Within PBEsol, randomly placed Ag atoms on W sites in W [Im-3m] (6.0 per 100 lattice sites) is found to have a root-mean-square displacement of the atoms from their lattice sites of 0.04 Å and a largest principal strain against the perfect crystal at equal volume (in any cell, uncertain by up to 2 points) of 0.1 %. Within r2SCAN, CuAu (1 0 0) [P4/mmm, no. 123] (CuAu-type (L1₀) slab, thickness 16.1 Å, relaxed (1×1) cell, fracture between layers 2.01 Å apart, each surface exposing Cu and Au, for the Cu atom 0.10 Å deeper than the outermost atom) is found to have an outward displacement from the bulk site of -0.10 Å, a lateral displacement from the bulk site of 0.00 Å, a Bader charge of 0.31 e and a shortest Cu-Au distance of 2.633 Å. Within HSE06, the Ba_Zr defect in monoclinic ZrO2 (spin state with total moment 1 μB for defect charge +1 and 0 μB for defect charge 0) (remark: the same atoms are lower as another defect; such energies were too low in their lab check) is found to have a vertical emission energy if radiative (electron capture at charge +1) of 3.10 eV. Within LAK on r2SCAN geometries, an O atom (of a hydroxyl; neighbours Ga at 1.91 Å (which has 4 O), Ga at 2.27 Å (6 O), In at 2.59 Å (6 O); H at 0.994 Å; 0.99 Å from the defect) at an O vacancy holding two H (charge +2; as one H on metal and a hydroxyl; the missing O was bonded to 2 In and 1 Ga; nearest metals Ga at 1.9 Å, In at 2.3 Å, In at 2.4 Å, In at 3.4 Å and Ga at 3.5 Å) in amorphous In-Ga oxide (In:Ga = 1:2) (remark: such values missed their lab check; a learned potential made the glass; includes a lasting rearrangement of the glass) is found to have a quadrupole coupling C_Q of ¹⁷O of 5.32 MHz and a field-gradient asymmetry η of 0.58. MgAl2O4 (3 1 1) [Fd-3m, no. 227] (spinel-type slab (14.6 Å, 1×1 cell, relaxed), cut sharing one atomic plane between the two halves, O outermost on both sides, O atom 1.13 Å deeper than the outermost atom on one face) was studied in r2SCAN (remark: may depend on the slab's thickness), where its outward displacement from the bulk site equals -0.11 Å, its lateral displacement from the bulk site equals 0.32 Å, its Bader charge equals -1.66 e and its shortest O-Al distance equals 1.79 Å. Co [P6_3/mmc, no. 194] (sheared along [-12-10] on (10-10), cell otherwise free to relax) was studied in RPBE (remark: the same calculation in PBEsol missed its lab check; the functionals may not fail in the same way), where its ideal shear strength (first peak of the true stress) equals 6.39 GPa. a rearranged form of bare C54-TiSi2(001), after adsorbing 15.3 Br per nm² (simulation cell with a 1.57 nm² cross-section parallel to the surface) was studied in r2SCAN+rVV10 (remark: a lower structure may exist; a rebuilt layer, which a real surface needn't reach; from a provisional projection; r2SCAN+rVV10's magnetism here may be an artefact), where its mean Br-Si ICOHP (added Br bonded to 1 Si) equals -6.42 eV and its mean Br-Si bond order ICOBI (added Br bonded to 1 Si) equals 0.93. Within rev-vdW-DF2 with HSE06 band edges, the P_Mg defect in MgZnSe2 [P-4m2, no. 115] (atomically ordered alloy, each species in equilibrium with its pure elemental phase) (remark: not checked against measurements) is found to have a formation energy with Fermi level in mid gap of 4.06 eV and a most stable charge with Fermi level in mid gap of 1 e.